* W_Al in NiAl(110) (top surface layer, Al/Ni-terminated): BEEF-vdW on rescaled rev-vdW-DF2 geometries (remark: the same calculation in rev-vdW-DF2 missed its lab check on pure metals) substitution energy (W taken from solid W, Al returned to solid Al) 2.73 eV, segregation energy (from the like site 4.2 Å deep, negative if this site is favored) 0.28 eV
* polar orthorhombic (Pca21) Hf0.5Zr0.5O2, (111) film at +1% biaxial strain, one quasi-random Hf16Zr16O64 cell: r2SCAN (remark: not checked against measurements) lattice constant a 5.290 Å, lattice constant b 5.072 Å, lattice constant c 5.094 Å
* amorphous InGaZnO4, In atom (bonded to 5 O; 3.63 Å from the defect) at interstitial H (charge -1; as H on metal; nearest metals Ga at 1.6 Å, In at 2.5 Å, In at 2.8 Å, In at 3.1 Å and Ga at 3.2 Å): LAK on r²SCAN geometries (remark: such values missed their lab check, which had only other elements; a learned potential made the glass; usually not the lowest form at this charge) quadrupole coupling C_Q of ¹¹⁵In -98 MHz
* the gas-phase dissociation HfCl2I⁻ → HfCl2 + I⁻: ωB97M-V//ωB97X-D3(BJ) (remark: not checked against measurements) dissociation energy at 0 K 1.88 eV
* Si, tin–zinc complex (Sn_Si–Zn_Si), charge -1, spin 1/2, about C3v symmetry, nucleus: Si with 4 Si at 2.35 to 2.36 Å, 7.67 Å from the atom with the most spin, mean of 3 alike: HSE06 net spin on the atom (in its Voronoi cell) 0.013 electrons, net s spin on the atom (in its PAW sphere) 0.001 electrons, net p spin on the atom (in its PAW sphere) 0.005 electrons
* an isolated pair of neutral Nb and Au atoms, lowest electronic state found, head-on collision, by centre-of-mass energy: scalar-relativistic PBE0 (remark: not checked against measurements) distance of closest approach (at 1000 eV) 0.729 Å, distance of closest approach (at 3000 eV) 0.533 Å
* Ta–W pair (neutral atoms, isolated), unrestricted formalism, lowest electronic state obtained: scalar-relativistic r²SCAN expectation value of S² (1.6 Å apart) 0.75, expectation value of S² (1.8 Å apart) 0.86, expectation value of S² (2 Å apart) 1.44
* dissociation of adsorbed AlH(CH3)2F into adsorbed Al(CH3)2F and H on the F-covered, Al-terminated RuAl(100) surface (13.0 F nm⁻²), cell cross-section 1.07 nm^2: harmonic transition-state theory on optB88-vdW//rev-vdW-DF2 (remark: the same calculation in rev-vdW-DF2 missed its lab check on clean surfaces' barriers; the surface itself rearranges; the layer rearranges into a higher form than its reference, and a lower one may exist; no saddle, and the path may rise further) log10 of the forward rate constant in s⁻¹ (200 °C) 5.3, log10 of the forward rate constant in s⁻¹ (300 °C) 6.4, log10 of the forward rate constant in s⁻¹ (400 °C) 7.2
* surface reaction Al(CH3CH(CH2)CH3)3I(ads) → Al(CH3CH(CH2)CH3)3(ads) + I(ads) on Al3Ti(110) with Al termination: optB88-vdW//rev-vdW-DF2 (remark: the same calculation in rev-vdW-DF2 missed its lab check; no saddle was found on the path) energy of the proposed path's top above the adsorbed reactant 0.21 eV
* the gas-phase ion-pair formation e⁻ + PdH2 → PdH⁺ + H⁻ + e⁻: CCSD(T)//ωB97X-D3(BJ) (remark: not checked against measurements; a species has a lower, rearranged form) thermochemical threshold energy at 0 K 8.87 eV
* ferroelectric LiTaO3 (space group R3c), interstitial As: r²SCAN with HSE06 band edges (remark: a lower state may be missing) highest stable charge 5 e, lowest stable charge -3 e
* gaseous VCl3(SMe), name: trichloro(methanethiolato)vanadium: PBE0-D3(BJ)//ωB97X-D3(BJ) (remark: not checked against measurements) vertical ionization energy 8.88 eV, adiabatic ionization energy 8.73 eV, vertical electron affinity 2.91 eV, adiabatic electron affinity 3.39 eV, anion vertical detachment energy 3.75 eV